Q: What does r²SCAN give for Nb6Mo5Si in Immm?
A: The PDOS(EF) of niobium 4d orbitals per eV per atom of Nb is 0.46, the PDOS(EF) of molybdenum 4d orbitals per eV per atom of Mo is 0.48 and the PDOS(EF) of silicon 3p orbitals per eV per atom of Si is 0.24.

Q: What does r²SCAN give for Ni2ZnSi in Fm-3m?
A: The PDOS(EF) of nickel 3d orbitals per eV per atom of Ni is 0.47, the PDOS(EF) of zinc 3d orbitals per eV per atom of Zn is 0.013 and the PDOS(EF) of silicon 3p orbitals per eV per atom of Si is 0.36.

Task: estimate the r²SCAN result for Ba3Pd4Al4 in Immm.
Answer: PDOS(EF) of barium 5d orbitals per eV per atom of Ba 0.28, PDOS(EF) of palladium 4d orbitals per eV per atom of Pd 0.11 and PDOS(EF) of aluminum 3p orbitals per eV per atom of Al 0.49

Task: estimate the r²SCAN result for Nb4Ga2N in Pbam.
Answer: PDOS(EF) of niobium 4d orbitals per eV per atom of Nb 0.64, PDOS(EF) of gallium 4s orbitals per eV per atom of Ga 0.008, PDOS(EF) of gallium 4p orbitals per eV per atom of Ga 0.097 and PDOS(EF) of nitrogen 2p orbitals per eV per atom of N 0.046

Task: estimate the r²SCAN result for Nb2Si in P-62m.
Answer: PDOS(EF) of niobium 4d orbitals per eV per atom of Nb 1.29 and PDOS(EF) of silicon 3p orbitals per eV per atom of Si 0.21

Q: What does r²SCAN give for CuIn2AsS2 in I-4m2?
A: The PDOS(EF) of copper 3d orbitals per eV per atom of Cu is 0.012, the PDOS(EF) of indium 5s orbitals per eV per atom of In is 0.00, the PDOS(EF) of indium 5p orbitals per eV per atom of In is 0.00, the PDOS(EF) of arsenic 4s orbitals per eV per atom of As is 0.00, the PDOS(EF) of arsenic 4p orbitals per eV per atom of As is 0.003 and the PDOS(EF) of sulfur 3p orbitals per eV per atom of S is 0.004.

Task: estimate the r²SCAN result for Pd3Cu in Imm2.
Answer: PDOS(EF) of palladium 4d orbitals per eV per atom of Pd 1.21 and PDOS(EF) of copper 3d orbitals per eV per atom of Cu 0.23

Task: estimate the r²SCAN result for Sr2CaPd in Cmcm.
Answer: PDOS(EF) of strontium 4d orbitals per eV per atom of Sr 0.55, PDOS(EF) of calcium 3d orbitals per eV per atom of Ca 0.30 and PDOS(EF) of palladium 4d orbitals per eV per atom of Pd 0.054

Q: What does r²SCAN give for La3Pd8Ag in R3m?
A: The PDOS(EF) of lanthanum 5d orbitals per eV per atom of La is 0.45, the PDOS(EF) of lanthanum 4f orbitals per eV per atom of La is 0.039, the PDOS(EF) of palladium 4d orbitals per eV per atom of Pd is 0.14 and the PDOS(EF) of silver 4d orbitals per eV per atom of Ag is 0.017.

Q: What does r²SCAN give for Y6CoGa2 in P-62m?
A: The PDOS(EF) of yttrium 4d orbitals per eV per atom of Y is 0.78, the PDOS(EF) of cobalt 3d orbitals per eV per atom of Co is 0.97, the PDOS(EF) of gallium 4s orbitals per eV per atom of Ga is 0.035 and the PDOS(EF) of gallium 4p orbitals per eV per atom of Ga is 0.57.

Task: estimate the r²SCAN result for LaIrCuAl5 in Imm2.
Answer: PDOS(EF) of lanthanum 5d orbitals per eV per atom of La 0.51, PDOS(EF) of lanthanum 4f orbitals per eV per atom of La 0.10, PDOS(EF) of iridium 5d orbitals per eV per atom of Ir 0.33, PDOS(EF) of copper 3d orbitals per eV per atom of Cu 0.077 and PDOS(EF) of aluminum 3p orbitals per eV per atom of Al 0.22

Task: estimate the r²SCAN result for Ag4Au4Ge in I4/mmm.
Answer: PDOS(EF) of silver 4d orbitals per eV per atom of Ag 0.049, PDOS(EF) of gold 5d orbitals per eV per atom of Au 0.077, PDOS(EF) of germanium 4s orbitals per eV per atom of Ge 0.080 and PDOS(EF) of germanium 4p orbitals per eV per atom of Ge 0.57

Task: estimate the r²SCAN result for Sc4RhAl12 in Im-3m.
Answer: PDOS(EF) of scandium 3d orbitals per eV per atom of Sc 0.53, PDOS(EF) of rhodium 4d orbitals per eV per atom of Rh 0.16 and PDOS(EF) of aluminum 3p orbitals per eV per atom of Al 0.17

Task: estimate the r²SCAN result for Hf3AlO in Cmcm.
Answer: PDOS(EF) of hafnium 5d orbitals per eV per atom of Hf 0.65, PDOS(EF) of aluminum 3p orbitals per eV per atom of Al 0.16 and PDOS(EF) of oxygen 2p orbitals per eV per atom of O 0.087

Q: What does r²SCAN give for YAg7Al5 in Imm2?
A: The PDOS(EF) of yttrium 4d orbitals per eV per atom of Y is 1.02, the PDOS(EF) of silver 4d orbitals per eV per atom of Ag is 0.052 and the PDOS(EF) of aluminum 3p orbitals per eV per atom of Al is 0.29.

Task: estimate the r²SCAN result for Ta3Al3C in Fd-3m.
Answer: PDOS(EF) of tantalum 5d orbitals per eV per atom of Ta 0.65, PDOS(EF) of aluminum 3p orbitals per eV per atom of Al 0.13 and PDOS(EF) of carbon 2p orbitals per eV per atom of C 0.14